Computed values

Within MACE-MPA-0 (machine-learned potential), Sr2Ga2Bi (space group Cmmm, #65) is found to have a cell volume per atom of 30.1 Å^3/atom.
Sc5Hf3O8 (space group R-3m, #166) was studied in DFT (PBEsol), where its lowest optical phonon frequency at Γ (imaginary shown as negative) equals -102.3 cm^-1.
Mn3Fe3Pt2Ni2 (space group P4mm) (at 3 GPa) was studied in HSE06 hybrid DFT, where its calculated Eg equals 0.00 eV.
Within PBEsol+DMFT, ZrMnO4 (space group P21/c, #14) (on the lattice of TiMnO4) is found to have a highest long-lived on-site d-electron moment in the paramagnetic (PM) phase of 2.877 μ_B and a highest instantaneous on-site magnetic moment of the d electrons of 3.086 μ_B.